r2SCAN+rVV10 run on CuAu-ordered In0.5Ga0.5P finished: net spin moment = 0.00 μB per atom
r2SCAN meta-GGA run on Ba2CuHgO4 (P4/mmm) finished: density = 6.87 g/cc, energy above the convex hull of competing phases = -6 meV atom⁻¹, cohesive energy = 4.30 eV per atom
r2SCAN+rVV10 run on SrNi2Sb2 (I4/mmm) finished: density = 7.11 g/cc, energy above the convex hull of competing phases = 13 meV atom⁻¹, cohesive energy = 4.04 eV per atom, density of states at the Fermi level = 0.46 per eV per atom
r2SCAN meta-GGA run on Ga7Ru(BF4)8 (P1) finished: computed energy gap = 1.51 eV
r2SCAN meta-GGA run on Pt2ZnAl (Fm-3m), (110)-oriented surface finished: work function φ = 4.99 eV
r2SCAN meta-GGA run on Co3Al2B2 (Cmmm), (061)-oriented surface finished: surface energy per unit area = 1.78 J/m^2
RPBE run on Mo2Ir2PtB5 (Imm2) finished: E_ads(N) from RPBE = -0.30 eV
HSE06 hybrid DFT run on Zn3BeS4 (R3m) finished: atomic volume = 18.6 Å³/atom